{"compound": "PtTe", "system": "slab cut parallel to the (10-10) plane, slab thickness of about 7 Å", "method": "LDA", "remark": "doubtful", "density of states within about 0.2 eV of the Fermi level [states/eV per atom]": 0.511}
{"compound": "3R-NbS2", "space_group": "R3m, rhombohedral", "method": "PBE+D3(BJ)", "density of states within about 0.2 eV of the Fermi level [states/eV per atom]": 0.861, "mean Fermi velocity [10⁵ m/s]": 2.495}
{"compound": "ZrTiSi2", "space_group": "Pmn21", "system": "(100) surface, 7.4 Å film", "method": "LDA", "density of states within about 0.2 eV of the Fermi level [states/eV per atom]": 0.615}
{"compound": "rutile-type CrO2", "method": "LDA", "density of states within about 0.2 eV of the Fermi level [states/eV per atom]": 0.253, "spin polarisation near the Fermi level [%]": 100, "largest spin moment on one atom [μB]": 2.190}
{"compound": "Pt3Se4Te2", "space_group": "P3m1, trigonal", "system": "ultrathin sheet, 1-layer-thick film", "method": "PBE+rVV10L", "remark": "doubtful", "density of states within about 0.2 eV of the Fermi level [states/eV per atom]": 0.242}
{"compound": "ClPPbTa", "space_group": "P3m1, trigonal", "method": "rSCAN", "density of states within about 0.2 eV of the Fermi level [states/eV per atom]": 0.333}
{"compound": "Hf2SSe2Te", "space_group": "Pm, monoclinic", "system": "ultrathin sheet, 1-layer-thick film", "method": "PBE+D3(BJ)", "remark": "doubtful", "density of states within about 0.2 eV of the Fermi level [states/eV per atom]": 0.102}
{"compound": "Sn", "system": "slab cut parallel to the (100) plane, roughly 12 Å in thickness, outermost Sn sites occupied by Sb", "method": "PBE+SOC", "remark": "doubtful: the k-mesh, or the interpolation on it, may be too coarse", "density of states within about 0.2 eV of the Fermi level [states/eV per atom]": 0.514}